Computed values

According to r2SCAN with HSE06 band edges, a film of Pb on BP(001) (remark: this method failed a lab check: a barrier's change between two contacts on one III–V crystal; this method failed a lab check: a barrier's change between two nitrides or other such compounds on Si or Ge) has an electron injection barrier of 1.13 eV and a hole injection barrier of 0.820 eV.
At the r2SCAN+rVV10 with HSE06 band edges level, a film of monoclinic Al2O3(100) on orthorhombic KAuO2(010) shows a valence band offset of the film with respect to the substrate of -3.34 eV and a conduction band offset of the film with respect to the substrate of 0.398 eV.
According to r2SCAN+rVV10 with HSE06 band edges, a film of hexagonal Mg(0001) on cubic InP(111)B (remark: this method failed a lab check: a barrier's change between two metals on one substrate) has an electron injection barrier of 0.432 eV and a hole injection barrier of 0.950 eV.
According to r2SCAN+rVV10, F-43m ErAuSn(110) on I-42d CuInS2(110) has a W_sep of 1.46 J/m², a smallest cross-interface atomic separation of 2.54 Å and an interfacial dipole shift of -0.759 eV.
At the r2SCAN+rVV10 level, the cubic PbSe(110)/tetragonal NbO2(100) interface shows a W_sep of 0.666 J/m², a smallest cross-interface atomic separation of 2.40 Å and an interfacial dipole shift of -0.113 eV.
At the r2SCAN level, ordered CdTe0.25S0.75 [R3m] shows a formation enthalpy of -0.7 eV atom⁻¹.
At the r2SCAN+rVV10 with HSE06 band edges level, a film of monoclinic PbTi3O7(100) on trigonal Si3N4(10-10) shows a valence band offset of the film with respect to the substrate of -0.853 eV and a conduction band offset of the film with respect to the substrate of -3.71 eV.
According to r2SCAN+rVV10, Pd(111) deposited on PbWO4(001) (scheelite structure) has an interface spacing of 2.16 Å.
At the r2SCAN+rVV10 with HSE06 band edges level, a film of tetragonal BaHfN2(001) on cubic Ge(110), fit 3 shows a valence band offset of the film with respect to the substrate of -0.560 eV and a conduction band offset of the film with respect to the substrate of 0.911 eV.
At the HSE06 level, ZnAs (zinc monoarsenide) [Pbca] shows a minimum vertical separation between the two lowest conduction bands near the CBM (HSE06, up to 5 eV) of 0.29 eV.
At the r2SCAN+rVV10 level, the orthorhombic SrGd2O4(100)/tetragonal Y2Ge2O7(100) interface shows a W_sep of 1.34 J/m², a smallest cross-interface atomic separation of 2.18 Å and an interfacial dipole shift of -2.17 eV.
According to r2SCAN+rVV10 with HSE06 band edges, a film of trigonal MgI2(0001) on monoclinic Te2O5(001) has a valence band offset of the film with respect to the substrate of 1.49 eV and a conduction band offset of the film with respect to the substrate of 2.29 eV.
At the r2SCAN+rVV10 level, the SiO2(100) [P4_32_12]/cubic InP(111)A interface, fit 2 shows a W_sep of 1.53 J/m², a smallest cross-interface atomic separation of 1.59 Å and an interfacial dipole shift of 1.45 eV.
According to r2SCAN+rVV10, Fm-3m Ca(111) on P213 RuSi(100) (remark: this method failed a lab check: work of separation) has a W_sep of 2.68 J/m².
At the r2SCAN+rVV10 with HSE06 band edges level, Fm-3m Ag(100) on P43212 SiO2(100), fit 4 (remark: this method failed a lab check: a barrier's change between two metals on one substrate) shows an electron injection barrier of 4.17 eV and a hole injection barrier of 3.42 eV. In the lab, Ag on SiO2 (amorphous) shows a Schottky barrier for electrons of 4.2 eV (typical value).
According to r2SCAN+rVV10, C2/m TaAs2(100) on Pnma GeSe(100) has a smallest cross-interface atomic separation of 2.55 Å and an interfacial dipole shift of 0.931 eV.
At the HSE06 with spin–orbit coupling level, the interface of AlGaN (Al content 56.25%) with InAlN (In content 25%), (0001) orientation, at the in-plane lattice constant of GaN (remark: this method failed a lab check: barrier for holes) shows a valence band offset of the first layer with respect to the second layer of -0.0947 eV.
According to r2SCAN+rVV10, the cubic VN(100)/orthorhombic SrSnO3(010) interface has a smallest cross-interface atomic separation of 2.13 Å and an interfacial dipole shift of 0.416 eV.
According to r2SCAN+rVV10, the half-Heusler HoNiSb(110)/monoclinic ZrS3(001) interface has a W_sep of 1.32 J/m², a smallest cross-interface atomic separation of 2.23 Å and an interfacial dipole shift of -1.27 eV.
At the r2SCAN+rVV10 with HSE06 band edges level, a film of cubic ZrO2(110) on cubic ZnSe(110) shows a valence band offset of the film with respect to the substrate of -2.11 eV and a conduction band offset of the film with respect to the substrate of 0.541 eV.
According to HSE06 with r2SCAN's spin-orbit shift, PdSe2/MoTeS bilayer has a calculated bandgap of the bottom layer of 1.49 eV and a calculated bandgap of the top layer of 2.25 eV.
At the r2SCAN+rVV10 level, Pb(001) on B2O3(01−11) (trigonal boria structure) (remark: this method failed a lab check: a work of adhesion's change between two substrates) shows a W_sep of 0.220 J/m², a W_adh (upper limit 2 × metal surface energy) of 0.216 J/m² and a Young–Dupré contact angle of 123 deg.
According to r2SCAN+rVV10, the zinc-blende AlSb(100)/tetragonal AuI(001) interface has a W_sep of 0.280 J/m², a smallest cross-interface atomic separation of 3.74 Å and an interfacial dipole shift of 0.675 eV.
According to r2SCAN+rVV10, the cubic TiC(100)/cubic ZnSe(110) interface (remark: this method failed a lab check: work of separation) has a W_sep of 0.466 J/m².